| crystal | symmetry | method | effective mass of electrons [mₑ] |
|---|---|---|---|
| Sr2Ga2Si2PN5 | P1 | r2SCAN+SOC | 0.41 |